* cubic Co2NbGa (Fm-3m): r2SCAN meta-GGA reflectivity at 450 nm 61 %, reflectivity at 550 nm 59 %, reflectivity at 633 nm 53 %, reflectivity at 650 nm 52 %
* monoclinic Hf2Se3 (C2/m): r2SCAN meta-GGA reflectivity at 450 nm 23 %, reflectivity at 550 nm 23 %, reflectivity at 633 nm 36 %, reflectivity at 650 nm 39 %
* orthorhombic NdRhSi2 (Cmcm): r2SCAN meta-GGA reflectivity at 450 nm 42 %, reflectivity at 550 nm 47 %, reflectivity at 633 nm 46 %, reflectivity at 650 nm 46 %
* tetragonal ZrNi6Ga (P4/mmm): r2SCAN meta-GGA reflectivity at 450 nm 56 %, reflectivity at 550 nm 63 %, reflectivity at 633 nm 67 %, reflectivity at 650 nm 67 %
* Pt12In3Sn (P4/mmm): r2SCAN meta-GGA reflectivity at 450 nm 60 %, reflectivity at 550 nm 67 %, reflectivity at 633 nm 64 %, reflectivity at 650 nm 64 %